With TASK on r2SCAN geometries, we obtain for wurtzite CdS (P6₃mc) in which 1.39% of the Cd sites hold Al, a dopant density of 2.8×10²⁰ cm⁻³ (periodic array of neutral dopants, at the undoped r2SCAN+rVV10 lattice, no spin-orbit coupling) (remark: the same calculation in HSE06 missed its lab check) a Fermi level position above the VBM of 3.334 eV, a blue shift of the absorption edge of 0.641 eV, a m*_opt (electrons) of 0.333 m0 and a bare plasma frequency ωp of 1.07 eV.
Calculations on Ti on Hf's site in HfSiO4 [I41/amd] (net spin 1 μB at charge +1 and 0 μB at charge 0) with DD-r2SCAN + one-dimensional multiphonon theory with HSE06 coupling (remark: the carrier changes its orbital on the way; from an extrapolated curve; such values missed their lab check badly, and real capture can be far faster) yield a σp(T = 300 K) for direct multiphonon capture of a hole at a defect of charge 0 of 1.8e-15 cm².